Simulation summary

DFT-HSE06 gives Mg2LiInSe4 (Cm, #8) a mean distance from the Li site to its 4 nearest neighbours of 2.554 Å.

DFT-PBEsol predicts that Li2CdGeSe2Te2 (C2, #5) has a mean distance from the Li site to its 4 nearest neighbours of 2.596 Å.

DFT-r2SCAN predicts that LiAl2S3I (Cm, #8) has a mean distance from the Li site to its 4 nearest neighbours of 2.536 Å.